{"formula": "DyIrSi₃", "sg": "I4mm", "xc": "PBEsol, harmonic", "mean force constant of Ir by PBEsol [N/m]": 312}